Relaxed structures from a DFT study of Br on O's site in Ta2O5 (C2/c)

They can include metastable forms and reference structures, such as a clean host or a free molecule. Learned potentials proposed many of the starting structures, and made any amorphous part.

A periodic cell (BrO49Ta20, charge +5), relaxed in r2SCAN with forces of up to 0.28 eV/Å left:
70
Lattice="6.4114 -7.3006 0.0282 -7.7548 -2.4335 5.341 -5.068 -7.3006 -5.3974" pbc="T T T"
Ta -1.197 -13.317 -4.028
Ta -3.77 -10.802 -3.905
Ta -3.201 -6.066 -3.66
O -1.816 -10.069 -3.357
O -1.801 -14.965 -3.303
O -4.364 -9.331 -2.865
O 2.039 -12.026 -2.836
O -0.76 -12.439 -2.503
O -7.204 -10.044 -2.515
O -0.798 -7.546 -2.484
O -3.306 -11.787 -2.04
O 3.125 -9.472 -1.997
O -3.267 -6.953 -1.942
Ta -1.411 -10.813 -1.48
Ta -7.859 -8.566 -1.428
O -6.11 -7.763 -1.379
Ta -4.232 -13.295 -1.324
O -6.08 -12.738 -1.311
O 0.359 -10.189 -1.347
Ta 2.116 -6.09 -1.312
O 0.405 -5.326 -1.3
Ta 2.069 -11.044 -1.23
Ta -4.379 -8.501 -1.174
Ta -1.324 -6.074 -1.24
O -8.881 -11.829 -0.674
O -2.468 -9.371 -0.681
O -2.455 -4.553 -0.674
O -2.536 -14.289 -0.644
O 4.164 -6.937 -0.572
Br -6.634 -15.813 -0.375
O -4.995 -10.053 -0.189
O -4.994 -5.193 -0.168
O 1.412 -2.711 -0.152
O -5.024 -14.976 -0.089
O 1.611 -7.546 -0.086
O -1.414 -11.836 0.117
O -7.77 -14.376 0.153
O -7.874 -9.469 0.175
O -1.442 -2.137 0.192
O -1.357 -7.061 0.26
O -3.963 -12.578 0.678
O -10.4 -10.075 0.67
O -3.958 -7.668 0.678
O 2.371 -5.155 0.748
O -3.979 -2.819 0.657
Ta -8.42 -5.999 1.098
Ta -2.135 -3.61 1.242
O -6.767 -11.725 1.337
Ta -8.502 -10.953 1.29
Ta -2.141 -8.601 1.269
O -6.743 -6.878 1.268
Ta -5.004 -11.035 1.387
O -0.356 -9.292 1.362
Ta 1.395 -8.595 1.449
Ta -5.007 -6.144 1.423
O -0.383 -4.381 1.367
O -3.15 -10.135 2.026
O -9.4 -7.623 2.035
O -3.152 -5.199 2.009
O -5.639 -9.516 2.507
O -5.655 -4.632 2.52
O 0.766 -7.072 2.591
O -2.178 -7.516 2.765
O -8.438 -5.22 2.81
O -4.611 -6.965 3.383
O -4.643 -2.109 3.357
Ta -2.804 -5.926 3.797
Ta -2.86 -11.162 3.851
O -1.028 -10.287 4.057
Ta -5.597 -3.695 4.093

A periodic cell (BrO49Ta20, charge +4, atomic moments summing to 0.9 μB), relaxed in r2SCAN with forces of up to 0.25 eV/Å left:
70
Lattice="6.4114 -7.3006 0.0282 -7.7548 -2.4335 5.341 -5.068 -7.3006 -5.3974" pbc="T T T"
Ta -1.15 -13.3 -4.101
Ta -3.757 -10.815 -3.901
Ta -3.213 -6.027 -3.733
O -1.8 -14.964 -3.359
O -1.801 -10.046 -3.368
O -4.352 -9.319 -2.887
O 1.983 -12.099 -2.784
O -0.801 -12.447 -2.533
O -7.208 -10.013 -2.53
O -0.764 -7.537 -2.49
O -3.284 -11.748 -2.034
O 3.078 -9.503 -2.021
O -3.232 -6.95 -1.95
Ta -1.422 -10.836 -1.483
O 0.354 -10.205 -1.366
Ta -7.856 -8.511 -1.439
O -6.088 -7.74 -1.407
Ta -4.23 -13.283 -1.318
O -6.066 -12.7 -1.34
Ta -1.349 -6.075 -1.252
Ta 2.088 -6.127 -1.32
O 0.369 -5.315 -1.272
Ta 2.046 -11.079 -1.216
Ta -4.348 -8.456 -1.216
O -2.43 -14.209 -0.682
O -8.855 -11.845 -0.686
O -2.462 -9.371 -0.68
O 3.871 -7.023 -0.654
O -2.472 -4.554 -0.667
Br -6.48 -16.09 -0.369
O -5.001 -10.019 -0.23
O 1.431 -7.567 -0.099
O -5.002 -5.203 -0.129
O 1.439 -2.729 -0.15
O -4.806 -14.683 0.047
O -7.771 -14.42 0.141
O -1.358 -11.811 0.133
O -7.872 -9.452 0.146
O -1.486 -2.156 0.191
O -1.389 -7.057 0.266
O -3.889 -12.468 0.662
O -10.376 -10.07 0.667
O -3.961 -7.677 0.678
O 2.366 -5.178 0.748
O -3.996 -2.824 0.669
Ta -8.401 -5.967 1.125
O -6.755 -11.728 1.303
Ta -5.001 -10.987 1.337
Ta -8.48 -10.943 1.29
Ta -2.132 -8.614 1.263
O -6.733 -6.862 1.316
Ta -2.16 -3.655 1.286
O -0.365 -9.305 1.404
Ta 1.397 -8.586 1.441
O -0.382 -4.367 1.384
Ta -4.976 -6.168 1.461
O -3.181 -10.111 2.025
O -9.403 -7.59 2.032
O -3.149 -5.228 2.051
O -5.696 -9.507 2.466
O -5.651 -4.62 2.52
O 0.771 -7.074 2.612
O -2.162 -7.56 2.8
O -8.469 -5.154 2.809
O -4.633 -6.991 3.392
O -4.644 -2.097 3.386
Ta -2.995 -11.156 3.886
Ta -2.757 -6.047 3.885
Ta -5.504 -3.737 4.101
O -7.446 -3.076 4.073

A periodic cell (BrO49Ta20, charge +7), relaxed in r2SCAN with forces of up to 0.27 eV/Å left:
70
Lattice="6.4114 -7.3006 0.0282 -7.7548 -2.4335 5.341 -5.068 -7.3006 -5.3974" pbc="T T T"
Br -4.749 -8.682 -4.568
Ta -0.814 -13.537 -4.471
O -5.482 -6.654 -3.879
Ta -3.623 -5.814 -3.805
Ta -3.603 -11.315 -3.747
O -1.777 -14.786 -3.32
O -1.842 -10.168 -3.284
O -4.429 -9.426 -2.91
O 2.015 -11.716 -2.785
O -7.217 -9.933 -2.563
O -0.865 -7.551 -2.479
O 3.135 -9.328 -1.998
O -3.356 -6.87 -1.98
O -3.188 -11.831 -1.941
Ta -7.86 -8.478 -1.444
Ta -1.492 -5.988 -1.389
Ta 1.988 -6.029 -1.404
O 0.275 -5.281 -1.394
O -6.131 -12.607 -1.285
Ta -1.557 -10.634 -1.311
O 0.272 -10.168 -1.323
O -6.118 -7.667 -1.318
Ta -4.41 -13.432 -1.185
Ta 2.043 -10.838 -1.117
Ta -4.393 -8.3 -1.079
O -2.518 -14.248 -0.674
O -9.025 -11.798 -0.675
O 4.026 -6.95 -0.748
O -2.485 -9.212 -0.591
O -2.458 -4.401 -0.645
O -4.984 -9.978 -0.259
O -5.057 -14.92 -0.196
O 1.475 -7.518 -0.227
O -4.961 -5.058 -0.1
O -1.425 -11.884 0.071
O -8.047 -9.455 0.127
O 1.281 -2.662 0.084
O -1.476 -6.879 0.243
O -7.935 -14.226 0.299
O -1.311 -2.036 0.264
O 2.436 -5.256 0.629
O -3.984 -12.486 0.657
O -10.583 -10.084 0.718
O -4.004 -7.588 0.706
O -3.894 -2.65 0.688
Ta -8.479 -6.083 1.083
O -6.842 -11.642 1.292
Ta -5.082 -10.969 1.305
Ta -8.602 -10.934 1.299
Ta -2.055 -8.358 1.341
O -6.754 -6.837 1.295
Ta -2.202 -3.727 1.33
O -0.33 -9.137 1.397
Ta 1.424 -8.359 1.405
O -0.366 -4.358 1.424
Ta -5.048 -6.032 1.485
O -3.073 -10.045 1.971
O -9.591 -7.586 1.98
O -3.173 -5.18 2.105
O -5.646 -9.435 2.395
O 0.774 -6.852 2.49
O -5.735 -4.526 2.532
O -8.458 -5.197 2.771
O -2.139 -7.538 2.982
O -4.652 -1.962 3.295
O -4.67 -6.911 3.383
Ta -2.833 -11.026 3.593
Ta -2.817 -6.048 4.047
Ta -5.482 -3.49 4.004
O -7.428 -3.057 4.225

A periodic cell (BrO49Ta20, charge +6, atomic moments summing to 0.9 μB), relaxed in r2SCAN with forces of up to 0.50 eV/Å left:
70
Lattice="6.4114 -7.3006 0.0282 -7.7548 -2.4335 5.341 -5.068 -7.3006 -5.3974" pbc="T T T"
Ta -0.821 -13.527 -4.487
Br -5.024 -8.863 -4.335
O 0.904 -13.936 -3.841
Ta -3.611 -5.91 -3.845
Ta -3.564 -11.301 -3.732
O -1.776 -14.795 -3.347
O -1.769 -10.215 -3.294
O 2.039 -11.77 -2.797
O -4.118 -9.386 -2.756
O -7.192 -9.899 -2.642
O -0.858 -7.564 -2.479
O 3.131 -9.328 -2.038
O -3.342 -6.855 -1.964
O -3.17 -11.849 -1.932
Ta -7.858 -8.49 -1.452
O -6.099 -7.698 -1.367
Ta -1.49 -6.007 -1.403
Ta 1.987 -6.032 -1.411
O 0.273 -5.274 -1.398
O -6.137 -12.6 -1.29
Ta -1.54 -10.637 -1.297
O 0.285 -10.177 -1.334
Ta -4.421 -13.429 -1.194
Ta 2.068 -10.838 -1.19
Ta -4.37 -8.29 -1.017
O 4.004 -6.934 -0.77
O -2.514 -14.269 -0.694
O -2.473 -4.423 -0.664
O -9.064 -11.816 -0.642
O -2.455 -9.203 -0.568
O -5.058 -14.919 -0.198
O -4.979 -9.963 -0.225
O 1.47 -7.514 -0.213
O -4.966 -5.035 -0.087
O -1.413 -11.907 0.055
O -7.948 -9.476 0.104
O -1.443 -2.088 0.072
O -1.463 -6.859 0.249
O 1.206 -2.624 0.153
O -7.928 -14.223 0.301
O -3.979 -12.491 0.637
O 2.438 -5.251 0.635
O -10.475 -10.036 0.71
O -3.983 -7.551 0.75
O -3.926 -2.673 0.687
Ta -8.492 -6.111 1.081
O -6.841 -11.654 1.279
Ta -5.083 -10.985 1.325
Ta -8.608 -10.929 1.278
O -6.754 -6.84 1.284
Ta -2.242 -3.747 1.287
O -0.336 -9.135 1.386
Ta 1.422 -8.388 1.404
Ta -2.06 -8.334 1.364
Ta -5.07 -5.98 1.5
O -0.357 -4.293 1.462
O -3.112 -10.001 1.924
O -9.59 -7.591 1.969
O -3.179 -5.171 2.114
O -5.681 -9.44 2.397
O 0.772 -6.869 2.494
O -5.734 -4.552 2.625
O -8.461 -5.169 2.722
O -2.138 -7.515 3.001
O -4.651 -1.991 3.317
O -4.667 -6.916 3.397
Ta -2.77 -10.963 3.558
O -1.054 -10.253 4.107
Ta -2.843 -6.02 4.064
Ta -5.59 -3.441 4.096

A periodic cell (BrO49Ta20, charge +5), relaxed in r2SCAN with forces of up to 0.47 eV/Å left:
70
Lattice="6.4114 -7.3006 0.0282 -7.7548 -2.4335 5.341 -5.068 -7.3006 -5.3974" pbc="T T T"
Ta -0.735 -13.41 -4.154
Ta -3.697 -11.046 -4.051
O -5.389 -6.874 -4.104
Ta -3.663 -6.128 -3.969
O -1.761 -14.981 -3.388
O -1.703 -10.099 -3.417
O -4.244 -9.498 -2.971
O 2.097 -11.893 -2.877
O -0.75 -12.492 -2.55
O -7.216 -10.041 -2.603
O -0.74 -7.609 -2.537
O 3.174 -9.287 -2.107
O -3.27 -6.963 -2.088
O -3.247 -11.802 -2.028
Ta -1.531 -10.926 -1.658
Ta -7.773 -8.491 -1.474
Ta -1.412 -6.124 -1.473
Ta 2.347 -10.786 -1.445
Ta -4.259 -8.532 -1.407
O -6.026 -7.792 -1.432
O -6.026 -12.603 -1.317
O 0.345 -5.4 -1.325
Ta -4.273 -13.359 -1.181
O 0.4 -10.505 -1.167
Ta 2.056 -6.257 -1.162
O -2.415 -14.254 -0.706
O -8.837 -11.819 -0.733
O -2.408 -9.395 -0.72
O 3.977 -6.975 -0.682
O -2.642 -4.604 -0.73
O -4.946 -10.023 -0.309
O -4.94 -14.882 -0.19
O 1.448 -7.771 -0.202
O 1.459 -2.769 -0.214
O -7.807 -14.321 0.148
O -7.803 -9.465 0.108
O -1.471 -6.998 0.137
O -1.632 -2.244 0.062
O -1.31 -11.889 0.162
O -3.84 -12.463 0.635
O -10.342 -10.096 0.616
O -3.985 -7.667 0.571
O -4.141 -2.957 0.646
O 2.447 -5.294 0.694
Br -5.962 -4.04 0.74
Ta -8.389 -10.964 1.201
Ta -2.088 -8.508 1.217
Ta -8.547 -6.188 1.249
Ta -4.901 -10.829 1.322
O -6.694 -6.777 1.26
O -0.391 -4.424 1.278
Ta -2.163 -3.722 1.253
O -6.648 -11.672 1.393
O -0.335 -9.069 1.501
Ta 1.452 -8.361 1.598
Ta -4.885 -6.487 1.743
O -3.075 -10.08 1.975
O -9.536 -7.673 1.961
O -3.263 -5.262 1.961
O -5.572 -9.34 2.424
O 0.783 -6.866 2.507
O -5.72 -4.673 2.487
O -2.226 -7.512 2.79
O -8.514 -5.15 2.777
O -4.633 -2.105 3.314
O -4.676 -6.994 3.51
Ta -2.702 -10.914 3.919
Ta -2.683 -6.051 3.994
O -0.938 -10.241 4.052
Ta -5.58 -3.591 4.248

A periodic cell (BrO49Ta20, charge +4, atomic moments summing to 0.8 μB), relaxed in r2SCAN with forces of up to 0.30 eV/Å left:
70
Lattice="6.4114 -7.3006 0.0282 -7.7548 -2.4335 5.341 -5.068 -7.3006 -5.3974" pbc="T T T"
Ta -0.787 -13.436 -4.18
O -5.417 -6.801 -4.053
Ta -3.711 -11.035 -4.012
Ta -3.645 -6.111 -3.968
O -1.799 -14.974 -3.397
O -1.734 -10.052 -3.444
O -4.232 -9.496 -2.901
O 2.116 -11.903 -2.761
O -0.775 -12.399 -2.577
O -7.223 -10.067 -2.594
O -0.802 -7.566 -2.518
O 3.176 -9.311 -2.067
O -3.205 -11.784 -2.044
O -3.308 -6.941 -2.02
Ta -1.473 -10.687 -1.665
Ta -7.863 -8.533 -1.528
O -6.064 -7.906 -1.525
O 0.337 -10.148 -1.415
Ta -1.47 -6.089 -1.397
Ta -4.186 -13.358 -1.277
O -5.955 -12.592 -1.292
Ta 2.203 -10.705 -1.334
Ta -4.287 -8.528 -1.338
O 0.306 -5.379 -1.299
Ta 2.016 -6.23 -1.155
O -2.359 -14.214 -0.695
O -8.824 -11.793 -0.706
O 3.947 -6.969 -0.651
O -2.658 -4.588 -0.674
O -2.444 -9.382 -0.646
Br -5.923 -5.46 -0.603
O -4.959 -9.984 -0.228
O 1.399 -7.713 -0.15
O 1.451 -2.748 -0.171
O -4.89 -14.791 -0.109
O -1.01 -11.956 0.024
O -7.811 -9.382 0.13
O -1.517 -2.218 0.08
O -7.817 -14.32 0.157
O -1.459 -7.015 0.184
O -3.747 -12.393 0.632
O -10.348 -10.06 0.636
O -4.017 -7.572 0.643
O -4.062 -2.882 0.642
O 2.433 -5.27 0.718
Ta -8.447 -10.856 1.18
Ta -2.171 -3.697 1.224
O -6.697 -11.633 1.308
Ta -2.107 -8.484 1.309
Ta -8.566 -6.164 1.286
O -0.393 -4.424 1.296
Ta -4.933 -10.883 1.356
O -0.375 -9.255 1.413
Ta 1.395 -8.593 1.514
O -6.727 -6.8 1.451
Ta -4.9 -6.314 1.865
O -3.12 -10.026 2.018
O -9.535 -7.623 2.01
O -3.171 -5.259 2.04
O -5.623 -9.42 2.498
O -5.616 -4.588 2.493
O 0.788 -7.024 2.553
O -8.485 -5.069 2.76
O -2.136 -7.51 2.873
O -4.622 -2.098 3.356
O -4.644 -7.009 3.55
Ta -2.692 -10.883 3.939
Ta -2.62 -5.995 4.043
O -0.954 -10.184 4.1
Ta -5.617 -3.68 4.122

A periodic cell (BrO49Ta20, charge +7), relaxed in r2SCAN with forces of up to 0.18 eV/Å left:
70
Lattice="6.4114 -7.3006 0.0282 -7.7548 -2.4335 5.341 -5.068 -7.3006 -5.3974" pbc="T T T"
Ta -1.01 -13.449 -4.39
Ta -3.637 -10.911 -3.952
O -5.392 -6.618 -3.645
O -1.772 -14.938 -3.368
O -1.701 -10.142 -3.358
O -4.228 -9.408 -2.889
O 1.99 -11.865 -2.702
O -7.11 -9.986 -2.536
O -0.984 -7.563 -2.506
O -0.644 -12.59 -2.433
O 3.17 -9.252 -2.064
O -3.151 -11.81 -2.035
O -3.524 -6.844 -1.992
Br -5.458 -5.887 -2.014
Ta -7.9 -8.557 -1.451
Ta -1.452 -10.816 -1.414
O -6.044 -7.691 -1.408
Ta -1.514 -6.07 -1.376
O 0.239 -5.352 -1.356
Ta -4.209 -13.306 -1.274
O -5.982 -12.562 -1.274
Ta 1.915 -6.221 -1.265
O 0.42 -10.433 -1.212
Ta -4.244 -8.635 -1.215
Ta 2.306 -10.551 -1.106
O -2.442 -14.248 -0.672
O -8.828 -11.811 -0.671
O -2.443 -9.324 -0.668
O 3.985 -6.979 -0.683
O -2.722 -4.585 -0.629
O -5.096 -10.018 -0.266
O -4.984 -14.856 -0.24
O 1.446 -7.729 -0.193
O 1.485 -2.752 -0.18
O -1.453 -11.844 0.13
O -1.544 -2.241 0.055
O -7.798 -14.337 0.224
O -7.84 -9.439 0.16
O -1.47 -6.99 0.196
O -10.346 -10.085 0.605
O -3.923 -12.475 0.663
O -3.976 -7.593 0.656
O 2.407 -5.28 0.712
O -4.018 -2.829 0.752
Ta -11.117 -8.492 1.241
O -6.616 -6.691 1.193
Ta -8.411 -6.048 1.157
Ta -8.469 -10.976 1.253
Ta -4.94 -10.943 1.345
Ta -2.08 -3.681 1.322
O -6.717 -11.659 1.424
O -0.365 -9.23 1.421
Ta -2.106 -8.467 1.355
O -0.314 -4.368 1.367
Ta 1.369 -8.495 1.549
Ta -4.86 -6.283 1.82
O -3.127 -10.051 1.989
O -9.588 -7.588 1.955
O -3.125 -5.232 2.078
O -5.68 -9.41 2.436
O -5.596 -4.561 2.434
O 0.77 -6.957 2.522
O -8.462 -5.152 2.791
O -2.155 -7.524 2.926
O -4.594 -2.07 3.37
O -4.7 -7.017 3.507
Ta -2.62 -10.967 3.878
O -0.934 -10.192 4.148
Ta -2.617 -6.008 4.083
Ta -5.595 -3.709 4.074

A periodic cell (BrO49Ta20, charge +6, atomic moments summing to 0.9 μB), relaxed in r2SCAN with forces of up to 0.42 eV/Å left:
70
Lattice="6.4114 -7.3006 0.0282 -7.7548 -2.4335 5.341 -5.068 -7.3006 -5.3974" pbc="T T T"
Ta -0.729 -13.388 -4.159
Ta -3.72 -11.047 -4.08
O -5.392 -6.869 -4.102
Ta -3.669 -6.125 -3.951
O -1.761 -14.975 -3.388
O -1.704 -10.091 -3.434
O -4.242 -9.505 -2.98
O 2.085 -11.885 -2.871
O -7.219 -10.034 -2.598
O -0.745 -12.491 -2.535
O -0.736 -7.61 -2.533
O 3.174 -9.28 -2.11
O -3.262 -6.965 -2.082
O -3.251 -11.813 -2.046
Ta -1.556 -10.913 -1.711
Ta -7.76 -8.478 -1.469
Ta -1.409 -6.135 -1.46
Ta 2.357 -10.782 -1.443
Ta -4.257 -8.544 -1.413
O -6.014 -7.785 -1.429
O -6.023 -12.609 -1.325
O 0.346 -5.402 -1.324
Ta -4.272 -13.366 -1.175
Ta 2.054 -6.265 -1.159
O 0.387 -10.506 -1.144
O -2.394 -14.222 -0.705
O -8.836 -11.811 -0.74
O -2.4 -9.401 -0.719
O 3.976 -6.97 -0.674
O -2.657 -4.612 -0.718
O -4.94 -10.025 -0.314
O -4.922 -14.88 -0.177
O 1.441 -7.778 -0.202
O 1.454 -2.766 -0.236
O -7.798 -9.441 0.118
O -1.655 -2.242 0.069
O -7.802 -14.309 0.15
O -1.311 -11.809 0.221
O -1.433 -7.029 0.15
O -3.832 -12.46 0.634
O -10.343 -10.09 0.618
O -3.962 -7.679 0.584
O -4.17 -2.955 0.647
Br 0.413 -11.324 0.734
O 2.443 -5.292 0.692
Ta -8.382 -10.941 1.191
Ta -2.086 -8.521 1.22
O -6.68 -6.731 1.24
Ta -4.903 -10.825 1.32
Ta -8.556 -6.189 1.267
O -0.411 -4.429 1.266
Ta -2.172 -3.716 1.257
O -6.648 -11.666 1.386
O -0.307 -9.204 1.477
Ta 1.49 -8.353 1.601
Ta -4.869 -6.507 1.753
O -3.07 -10.079 1.978
O -9.531 -7.669 1.979
O -3.287 -5.264 1.964
O -5.561 -9.323 2.416
O -5.756 -4.609 2.434
O 0.74 -6.909 2.507
O -2.202 -7.519 2.782
O -8.517 -5.148 2.789
O -4.627 -2.092 3.322
O -4.671 -6.991 3.517
Ta -2.703 -10.909 3.929
Ta -2.684 -6.041 3.992
O -0.942 -10.23 4.06
Ta -5.582 -3.57 4.256

A periodic cell (BrO49Ta20, charge +5), relaxed in r2SCAN with forces of up to 0.25 eV/Å left:
70
Lattice="6.4114 -7.3006 0.0282 -7.7548 -2.4335 5.341 -5.068 -7.3006 -5.3974" pbc="T T T"
Ta -0.831 -13.378 -4.217
Ta -3.579 -10.909 -3.995
O -5.319 -6.718 -3.873
O -1.737 -14.955 -3.394
O -1.761 -10.065 -3.391
O -4.217 -9.345 -2.885
O -0.864 -12.401 -2.636
O 2.197 -12.091 -2.628
O -7.107 -9.991 -2.536
O -1.092 -7.509 -2.538
O -3.267 -11.73 -2.028
O 3.161 -9.407 -2.002
Br -5.15 -6.295 -1.814
Ta -1.359 -10.923 -1.478
Ta -7.958 -8.567 -1.474
O -6.025 -12.606 -1.382
Ta -1.235 -5.943 -1.389
Ta -4.234 -13.25 -1.345
O 0.435 -10.299 -1.339
Ta 2.204 -6.176 -1.265
O 0.474 -5.292 -1.302
O -6.057 -7.907 -1.191
Ta 2.247 -10.788 -1.071
Ta -4.312 -8.955 -1.086
O -2.464 -14.253 -0.712
O -8.849 -11.805 -0.697
O -2.446 -9.415 -0.691
O 4.01 -6.964 -0.7
O -2.411 -4.525 -0.677
O -5.034 -14.863 -0.376
O -5.126 -10.341 -0.264
O 1.482 -7.642 -0.212
O -4.903 -5.29 -0.217
O 1.452 -2.721 -0.21
O -7.772 -14.343 0.096
O -1.408 -11.92 0.088
O -7.877 -9.444 0.145
O -1.455 -7.017 0.092
O -1.445 -2.176 0.117
O -10.384 -10.048 0.57
O -3.971 -7.723 0.578
O -3.957 -12.572 0.672
O 2.493 -5.205 0.665
O -3.952 -2.83 0.705
Ta -11.22 -8.43 1.113
Ta -8.521 -10.949 1.238
Ta -8.457 -6.077 1.175
O -0.307 -9.232 1.331
Ta -2.068 -8.514 1.267
O -6.694 -6.82 1.32
Ta -2.021 -3.673 1.304
O -0.265 -4.367 1.373
O -6.77 -11.661 1.461
Ta -4.958 -11.069 1.505
Ta 1.425 -8.461 1.461
Ta -4.914 -6.219 1.584
O -9.572 -7.644 1.947
O -3.125 -10.092 1.966
O -3.1 -5.211 1.992
O -5.616 -9.447 2.438
O -5.611 -4.587 2.415
O 0.815 -6.951 2.48
O -2.093 -7.538 2.809
O -8.49 -5.145 2.772
O -4.612 -2.084 3.326
O -4.576 -6.981 3.353
Ta -2.648 -10.942 3.917
Ta -2.693 -6.03 3.953
Ta -5.605 -3.706 4.039
O -0.937 -10.189 4.056

A periodic cell (BrO49Ta20, charge +4, atomic moments summing to 0.9 μB), relaxed in r2SCAN with forces of up to 0.28 eV/Å left:
70
Lattice="6.4114 -7.3006 0.0282 -7.7548 -2.4335 5.341 -5.068 -7.3006 -5.3974" pbc="T T T"
O 1.061 -14.021 -4.205
Ta -0.792 -13.385 -4.233
Ta -3.571 -10.933 -3.994
O -1.724 -14.937 -3.38
O -1.763 -10.068 -3.389
O -4.216 -9.375 -2.863
O -0.8 -12.391 -2.649
O -4.242 -4.91 -2.61
O -7.142 -10.001 -2.543
O -1.078 -7.516 -2.53
O -3.238 -11.74 -2.025
O 3.172 -9.435 -2.001
Br -5.189 -6.522 -1.802
Ta -1.335 -10.952 -1.481
Ta -8.001 -8.585 -1.47
O -6.024 -12.596 -1.386
O 0.432 -10.247 -1.369
Ta -1.238 -5.934 -1.403
Ta -4.241 -13.244 -1.346
Ta 2.214 -6.125 -1.287
O 0.465 -5.272 -1.318
Ta 2.204 -10.857 -1.076
Ta -4.261 -8.98 -1.068
O -6.079 -8.042 -1.132
O -2.452 -14.25 -0.715
O -8.853 -11.781 -0.69
O -2.409 -9.43 -0.678
O 3.988 -6.961 -0.717
O -2.394 -4.516 -0.676
O -5 -14.839 -0.37
O -5.086 -10.365 -0.245
O 1.466 -7.589 -0.214
O 1.435 -2.7 -0.177
O -4.907 -5.068 -0.015
O -7.82 -14.283 0.095
O -1.391 -11.932 0.089
O -1.47 -7.009 0.085
O -1.409 -2.167 0.123
O -7.901 -9.445 0.157
O -10.397 -10.044 0.599
O -3.959 -7.727 0.607
O -3.945 -12.575 0.676
O 2.489 -5.198 0.655
O -3.912 -2.757 0.671
Ta -11.276 -8.437 1.116
Ta -8.52 -10.958 1.248
Ta -8.465 -6.095 1.181
O -0.292 -9.215 1.321
Ta -2.057 -8.502 1.28
O -6.697 -6.829 1.303
Ta -2.027 -3.666 1.292
Ta 1.442 -8.446 1.425
O -0.268 -4.366 1.38
O -6.766 -11.663 1.456
Ta -4.949 -11.077 1.533
Ta -4.922 -6.186 1.537
O -3.123 -10.084 1.965
O -9.573 -7.644 1.965
O -3.088 -5.197 2.002
O -5.617 -9.445 2.44
O 0.83 -6.943 2.482
O -5.63 -4.624 2.497
O -2.076 -7.528 2.821
O -8.485 -5.144 2.767
O -4.636 -2.08 3.322
O -4.561 -6.96 3.358
Ta -2.666 -10.95 3.917
Ta -2.71 -6.002 3.942
O -0.955 -10.185 3.997
Ta -5.628 -3.686 4.065
